Calculated properties

IrAl (No. 221), unsupported Ø 1.21 nm nanowire with [110] axial orientation, made, modeled as a periodic Al18Ir18 cell of 36 atoms by PBEsol + non-self-consistent spin-orbit coupling on rescaled r2SCAN geometries (remark: functionals differ widely on its moments) -> density of states at the Fermi level 0.761 states/(eV atom)
the gas-phase reaction Al(N(CH3)2)(C2H5)2 → AlH(N(CH3)2)(C2H5) + C2H4 by ωB97M(2)//PBE0-D3(BJ) (remark: the same calculation in ωB97M-V missed its lab check on main-group barriers) -> activation enthalpy at 298 K (one step) 166.1 kJ/mol
elementary step Ru(CH2CHCHCH2)(CO)3* + * → Ru(CO)3* + CH2CHCHCH2* on Ru(0001) by r2SCAN+rVV10//rev-vdW-DF2 (remark: the same calculation in rev-vdW-DF2 missed its lab check) -> activation barrier from the adsorbed reactant 0.38 eV, energy of the transition state relative to the gas-phase reactant -4.51 eV
Na2PdH2 (No. 139), r2SCAN-relaxed structure by r2SCAN + spin-orbit coupling + Boltzmann transport with a constant mean free path (remark: the same calculation in r2SCAN missed its lab check; so anisotropic that a polycrystal's value can lie far from the mean) -> ordinary weak-field Hall coefficient at 295 K (negative if electron-like) (field along a) -116 ×10⁻¹⁰ m³/C, ordinary weak-field Hall coefficient at 295 K (negative if electron-like) (field along c) -18.1 ×10⁻¹⁰ m³/C, ordinary weak-field Hall coefficient at 295 K (negative if electron-like) (averaged over directions) -83.1 ×10⁻¹⁰ m³/C
single gas-phase pair of neutral Cl and Zr atoms, lowest state identified, atoms colliding head-on, vs. initial relative kinetic energy by scalar-relativistic ωB97M-V (remark: not checked against measurements) -> distance of closest approach (at 1000 eV) 0.541 Å, distance of closest approach (at 3000 eV) 0.3688 Å
hcp Ru(0001) / 7 atomic planes of N-terminated rock-salt TiN(111) / CsCl-type RuAl(110) junction, lowest layer named first, shared in-plane supercell holding 12:10:6 surface cells, peak strain 3.8%, angle between close-packed rows across the lower interface 27°, across the upper 21° by LAK + Landauer transport (remark: the same calculation in r2SCAN missed its lab check on sharp joins of pure metals; an idealized interface) -> specific resistance 2.26 fΩ m², mean electron reflection probability (incident from the lower Ru) 79.7 %, mean electron reflection probability (incident from the upper RuAl) 74.6 %, Landauer conductance per area 0.3418 ×10¹⁵ S/m²
tBuCOOH adsorbed on hydroxylated monoclinic ZrO2(-111), with 4.5 bridging OH per nm², coverage 0.75 × 10¹⁴ cm⁻², molecular state by r2SCAN+rVV10 (remark: not checked against measurements; at best metastable, as a reacted form is lower in r2SCAN+rVV10) -> adsorption energy (negative if bound) -1.49 eV
the reaction CoCl2* + Si* → CoCl* + SiCl* on Co(0001) by r2SCAN+rVV10//rev-vdW-DF2 (remark: the same calculation in rev-vdW-DF2 missed its lab check; the saddle is only one stage's, and another may be higher; DFT didn't follow the whole path) -> activation barrier from the separately adsorbed reactants 0.09 eV
an adlayer of OH on Pt(111), 1.29 nm² cell by rev-vdW-DF2 -> work function (11.7 per nm²) 6.17 eV, mean Bader charge per adsorbate (11.7 per nm²) -0.33 e, work function (14.8 per nm²) 6.38 eV, mean Bader charge per adsorbate (14.8 per nm²) -0.29 e, work function (16.3 per nm²) 6.36 eV, mean Bader charge per adsorbate (16.3 per nm²) -0.31 e
interstitial O in amorphous Ga-Zn oxide (Ga:Zn = 5:1), at a site where it rests at charge 0 as a peroxide ion, with O bonded to Ga at 1.90 Å, Ga at 2.23 Å, Zn at 2.36 Å, and O bonded to Ga at 1.96 Å, Ga at 2.08 Å, Fermi level at the conduction band minimum, against ½O2 by HISS (remark: a learned potential made the glass; not checked against measurements, and a related check on crystals missed; a single hole may be bound too weakly; one site in one model) -> formation energy (charge -1) -0.70 eV
silicon-I, substitutional indium impurity adjacent to a substitutional aluminum impurity, charge -1, spin 1/2, about C3v symmetry, nucleus: In with 3 Si at 2.52 Å and 1 Al at 2.71 Å, part of the defect, 2.71 Å from the atom with the most spin by PBEsol on HSE06 geometries -> net spin on the atom (in its Voronoi cell) 0.208 electrons
aqueous cleavage of the Si-O bond of SiF2-O in the ring SiF2O(SiH2O)2 (a cluster model of strained SiO2) by acid hydrolysis with H3O⁺, explicit solvation by 3 further H2O, 1 mol dm⁻³ etchant, associative mechanism as an alternative to the lowest route found by r2SCAN-D4/SMD//B3LYP-D4 (remark: this method missed its lab check; probably too high, as the hydronium must stay beside the bond) -> Gibbs energy barrier at 25 °C (largest rise from the reactants or any minimum reached first) 75.4 kJ/mol